Computed values

formula & case & method & remark & result \\
\hline
bimolecular oxidative-addition reaction between Co(CO)3(g) and N2H4(g) producing Co(NH2)2(CO)3(g) & - & ωB97X-D3(BJ) & - & N–N distance of the broken bond in the product 2.56 Å; bond order (Mayer) of the cleaved nitrogen–nitrogen bond in the reaction product 0.03; Co-N distance (shorter new bond in the product) 1.85 Å; Co-N Mayer bond order (shorter new bond in the product) 1.01; Co-N distance (longer new bond in the product) 1.94 Å; Co-N Mayer bond order (longer new bond in the product) 0.87 \\
the gas-phase oxidative addition Ir(acac)(CO)2 + N2H4 → Ir(acac)(NH2)2(CO)2 & acac: acetylacetonate & ωB97X-D3(BJ) & - & N–N distance of the broken bond in the product 2.92 Å; bond order (Mayer) of the cleaved nitrogen–nitrogen bond in the reaction product 0.00; Ir-N distance (shorter new bond in the product) 2.02 Å; Ir-N Mayer bond order (shorter new bond in the product) 0.88; Ir-N distance (longer new bond in the product) 2.04 Å; Ir-N Mayer bond order (longer new bond in the product) 0.98 \\
first-order saddle point along the gas-phase oxidative-addition pathway from PtCl2(CO) + N2H4 to Pt(NH2)2Cl2(CO) & on the singlet surface & ωB97X-D3(BJ) & spin-contaminated & breaking N–N bond length 2.13 Å; breaking N···N Mayer bond order 0.52; Pt-N distance (shorter forming bond) 1.96 Å; Pt-N Mayer bond order (shorter forming bond) 0.75; Pt-N distance (longer forming bond) 2.19 Å; Pt-N Mayer bond order (longer forming bond) 0.52 \\
reactant complex of the gas-phase oxidative addition CoCp(CO) + N2H4 → Co(NH2)2Cp(CO) & triplet spin state & ωB97X-D3(BJ) & - & N···N separation for the bond broken by the reaction 1.43 Å; Mayer BO for the N-N bond that undergoes cleavage 1.09; cobalt–nitrogen distance of the shorter bond formed during the reaction 2.19 Å; Mayer BO of the shorter Co-N bond created by the reaction 0.33; r(Co–N) for the longer of the bonds formed in the reaction 3.11 Å; Mayer bond order of the longer Co-N bond formed in the reaction 0.00 \\
reactant complex for gas-phase oxidative addition of N2H4 to MoCl4 to give Mo(NH2)2Cl4 & triplet spin state & ωB97X-D3(BJ) & - & N···N separation for the bond broken by the reaction 1.45 Å; Mayer BO for the N-N bond that undergoes cleavage 1.03; molybdenum–nitrogen distance of the shorter bond formed during the reaction 2.25 Å; Mayer BO of the shorter Mo-N bond created by the reaction 0.47; r(Mo–N) for the longer of the bonds formed in the reaction 3.22 Å; Mayer bond order of the longer Mo-N bond formed in the reaction 0.03 \\
the transition state of the gas-phase oxidative addition Ru(tmm)(CO)2 + N2H4 → Ru(NH2)2(tmm)(CO)2 & singlet path; tmm: trimethylenemethane & ωB97X-D3(BJ) & spin-contaminated & breaking N–N bond length 2.07 Å; breaking N···N Mayer bond order 0.55; Ru-N distance (shorter forming bond) 2.23 Å; Ru-N Mayer bond order (shorter forming bond) 0.45; Ru-N distance (longer forming bond) 2.45 Å; Ru-N Mayer bond order (longer forming bond) 0.40 \\
gaseous N2O & - & PBE0-D3(BJ) & - & N-N distance 1.12 Å; N-O bond length 1.18 Å \\